First-principles data

At the r²SCAN level, bismuth diffusion via vacancies in Rh (space group Fm-3m) (on the Rh sublattice, in a pair with one Rh vacancy) shows a Bader charge on Bi in the most stable configuration of 0.65 e, a m_Bi, lowest-energy state of 0 μ_B, a relaxation volume in the lowest-energy state of 3.8 Å³ and a d_min(Bi-Rh) in the lowest-energy configuration of 2.69 Å.
At the r²SCAN level, N_2O≡Sb in place of N_2O≡Si• near the interface of Si2N2O on Si(001) (at a depth of 3.4 Å in amorphous Si2N2O from interface 2) (remark: one site in one model; not checked against measurements) shows a passivation reaction energy (negative if exothermic) exchanging atoms with rhombohedral Sb and Si (Fermi level at mid-gap of Si) of 2.60 eV.
At the HSE level, substitutional Ga on the Si site near the interface of Si3N4 on the polar faces of Al0.25Ga0.75N (2.8 Å into the amorphous Si3N4 from interface 2, the N face, (000-1), of Al0.25Ga0.75N against Si3N4, at a site bonded to 4 N) (remark: one site in one model; this method missed its lab check) shows an A_iso(29Si) of the atom with the highest spin population, q = -2 of -421.7 MHz.
According to r2SCAN+rVV10, aluminum-site ruthenium (RuAl) in Al4Sb3As (space group P-43m) (ordered alloy) (remark: this charge state isn't settled) has a Q_Bader(Ru), q = -1 of -0.21 e.